Crystal & Space group & Theory & Computed VBM–CBM gap [eV] & measured \\
\hline
Sr2PaF11 & Ibam & r2SCAN meta-GGA & 2.17 & - \\
Cs$_{2}$Ga$_{2}$Sb$_{2}$O$_{7}$ & P$\bar{3}$m1 & HSE06 hybrid DFT & 4.66 & - \\
yttrium gallium nitride YGaN$_{2}$ & Pna2$_{1}$ & HSE06 hybrid DFT & 3.61 & - \\
cesium silver tantalum oxide CsAg$_{3}$Ta$_{12}$O$_{32}$ & P222 & HSE06 hybrid DFT & 3.79 & - \\
copper zinc gallium selenide CuZn$_{2}$GaSe$_{4}$ & I$\bar{4}$ & r2SCAN+rVV10 & 0.96 & - \\
rhenium gallium arsenide ReGa$_{26}$As$_{27}$ & F$\bar{4}$3m & r2SCANh & 0.94 & - \\
alpha-LaB$_{3}$O$_{6}$ & - & HSE06 hybrid DFT & 7.34 & - \\
RbHf2Sb3O12 & R-3c & DD-RSH-CAM with spin-orbit coupling & 7.19 & - \\
hafnium zirconium zinc nitride HfZrZnN & Cmcm & r2SCAN meta-GGA & 0.00 & - \\
calcium platinum oxide CaPt$_{3}$O$_{6}$ & Cmmm & evGW0 & 1.15 & - \\
zinc zirconium titanium oxide Zn$_{12}$ZrTi$_{23}$O$_{60}$ & Cm & HSE06 hybrid DFT & 4.54 & - \\
SrLaZnRuO6 & Pc & HSE06 hybrid DFT & 2.76 & - \\
thallium hafnium oxide Tl$_{2}$HfO$_{3}$ & P2$_{1}$/m & HSE06 hybrid DFT & 2.78 & - \\
double perovskite Ca$_{2}$ZnWO$_{6}$ & - & r2SCAN meta-GGA & 3.53 & - \\
magnesium hafnium oxide MgHfO$_{3}$ & R3c & HSE06 hybrid DFT & 6.92 & - \\
ordered Ba$_{2}$Sn$_{0.875}$Si$_{0.125}$S$_{4}$ & P1 & DD-r2SCANH with spin-orbit coupling & 3.73 & - \\
AgCuHgSiS4 & I-4 & DD-r2SCANH with spin-orbit coupling & 1.42 & - \\
Be$_{2}$PbGeP$_{4}$ & I$\bar{4}$ & DD-RSH-CAM with spin-orbit coupling & 0.71 & - \\
cubic Cs$_{3}$AlF$_{6}$ & - & r2SCAN+rVV10 & 7.47 & - \\
Ge$_{3}$Te$_{2}$S & P3m1 & HSE06 hybrid DFT & 0.65 & - \\
calcium phosphide Ca$_{5}$P$_{8}$ & C2/m & HSE06 hybrid DFT & 1.88 & - \\
zincblende MgSe & - & HSE06 hybrid DFT & 3.67 & band gap 4.0 eV (zincblende) \\
Sb10Se3 & R-3m & HSE06 hybrid DFT & 0.00 & - \\
karrooite (MgTi$_{2}$O$_{5}$) & Cmcm & HSE06 hybrid DFT & 4.54 & band gap 3.6 eV (298 K) \\